First-principles data

Within DFT (PBEsol), Br3Ca3P in Pm-3m is found to have a formation enthalpy of -1.88 eV per atom. Within DFT (r2SCAN), ordered LiTe0.5S1.5 in Cc (remark: doubtful: it relaxed to a cell whose proportions differ from the given one's by over 8%) is found to have a directional harmonic mean hole mass ⟨1/mh*⟩⁻¹ of 1.191 m_e, a modulus of rigidity (Hill average) of 12.76 GPa, an E_VRH of 29.98 GPa, a ν_VRH of 0.175 and a vL (polycrystal) of 3.252 km s⁻¹. Hf2SSe5Zr in P3m1 (-1% uniaxial strain parallel to [11-20]) was studied in AK13, where its theoretical Eg equals 0.88 eV. Within DFT (PBEsol), ordered NbW0.5Mo0.5 in Cmm2 is found to have a B0 of 236 GPa. AgAuBaSr in F-43m was studied in MS2, where its formation enthalpy equals -0.37 eV per atom. PbTe4Zn3 in R3m (cell parameters taken from HgZn3Te4) was studied in DFT (r2SCAN) (remark: without LO-TO splitting), where its highest phonon wavenumber at q = 0 (without LO–TO splitting) equals 203 cm⁻¹. Within DFT (PBEsol), Cd2SSe in I41/amd (at 2 GPa) is found to have a volume of 20.5 Å³/atom. Within DFT-LDA, Ag2Cl6NaTl in R3 (remark: doubtful) is found to have a directional harmonic mean hole mass ⟨1/mh*⟩⁻¹ of 1.532 m_e. Within PET-OMat-S+D3(BJ) (machine-learned potential), Br2CdCl2Cs2 in I4/mmm is found to have a second-order elastic constant C44 of 2.37 GPa, a ν_VRH of 0.346, a vL (polycrystal) of 2.551 km s⁻¹, a transverse elastic wave velocity in the polycrystal of 1.238 km s⁻¹ and a θD from the mean sound velocity of 125.6 K. Ti4TaIr3 in I4/mmm was studied in DFT (r2SCAN), where its calculated density equals 12.95 g/cm3, its avg. NN distance rNN equals 2.695 Å, its unit-cell edge length a equals 4.414 Å, its length of lattice vector c equals 12.49 Å and its mean bond length between the Ta site and its 8 nearest neighbours equals 2.699 Å. Within DFT (PBEsol), Al4As3Ga2Sb3 in Pmm2 is found to have a volume of 25.8 Å³/atom. Al3As6PSb4 in R3m was studied in DFT (r2SCAN), where its calculated density equals 4.103 g/cm3, its avg. NN distance rNN equals 2.533 Å, its unit-cell edge length a equals 3.947 Å, its length of lattice vector c equals 94.35 Å and its mean bond length between the Sb site and its 4 nearest neighbours equals 3.010 Å. Within DFT (r2SCAN), Zn7S2Te5 in R3m (remark: without LO-TO splitting) is found to have a highest phonon wavenumber at q = 0 (without LO–TO splitting) of 320 cm⁻¹. GaPPt2Zr2 in I-42d was studied in hybrid DFT (HSE06), where its theoretical minimum vertical band gap equals 1.537 eV. Within r²SCAN50, ordered Hg0.4Zn0.6S0.4Se0.6 in R3m (cell parameters taken from Cd2Zn3S2Se3) is found to have a theoretical Eg of 3.32 eV. Within WC, Pd3Zn in Pm-3m (-0.75% biaxial strain in the (001) plane) is found to have a DOS within ~0.2 eV of EF of 1.016 states/eV per atom, a ⟨vF⟩ of 3.591 10⁵ m/s, a strain energy of 0.468 meV atom⁻¹ and a direction-averaged in-plane stress σip (positive for tension) of -0.810 GPa. Within HSE06+D3(BJ), MoReS6Ti in Cm (at 4.5 gigapascals) is found to have a volume of 15.7 Å³/atom. Within MACE-MPA-0 (machine-learned potential), Cd3SnSe4 in I-42m (-2% uniaxial strain along [100]) is found to have a lowest q = 0 optical phonon frequency ν_opt (minus sign if imaginary) of 25.22 cm⁻¹. Zr3TaNi2 in Fmm2 was studied in HSEsol, where its theoretical Eg equals 0.00 eV. Within PET-OMat-S (machine-learned potential), Ca3Li2P4Zn2 in P-3m1 is found to have a formation enthalpy of -0.87 eV per atom. Within DFT (PBEsol), Ga3Al2P4Bi in R3m is found to have a DOS within ~0.2 eV of EF of 0.131 states/eV per atom, a modulus of rigidity (Hill average) of 30.54 GPa, an E_VRH of 79.94 GPa, a second-order elastic constant C11 of 117.3 GPa, a second-order elastic constant C12 of 50.12 GPa and a second-order elastic constant C13 of 41.37 GPa. InN6Sc4Y in P3m1 was studied in TASK, where its electron band mass equals 0.42 m_e. Within DFT (PBEsol), ordered CuIn0.5Al0.5SSe in P1 (remark: without LO-TO splitting) is found to have a highest phonon wavenumber at q = 0 (without LO–TO splitting) of 413 cm⁻¹. Within PET-MAD-S 1.6 (machine-learned potential), AlMoTi2 in Ama2 is found to have a modulus of rigidity (Hill average) of 49.26 GPa, an E_VRH of 131.2 GPa, a ν_VRH of 0.332, a vL (polycrystal) of 5.857 km s⁻¹, a transverse elastic wave velocity in the polycrystal of 2.938 km s⁻¹ and a θD from the mean sound velocity of 390.1 K.